First-principles data

Pt4AuIn in P21/m, no. 11 by r2SCAN meta-GGA => unscreened Drude ħω_p 5.11 eV, lowest of the three principal unscreened plasma energies 4.52 eV, ħω of the lowest plasmon 23.00 eV, negative of the ratio of the real to the imaginary part of the permittivity at 633 nm 0.52, fraction of incident sunlight absorbed by an opaque specimen 32 %, T_vis of a 10 nm film 24 %